DFT results

Formula, Symmetry, System, Functional, Result
La2SSe2, P-6m2, -0.5% biaxial strain in the (10-10) plane, PBE+D4, energy relative to the unstrained structure 0.364 meV/atom; avg. in-plane stress (+ = tension) -0.342 GPa
wurtzite MgO, P63mc, "-2.4% uniaxial strain along [1-100], other dimensions held", rigid-ion Morse (force field), energy relative to the unstrained structure 3.766 meV/atom; uniaxial tensile stress (negative in compression) -4.196 GPa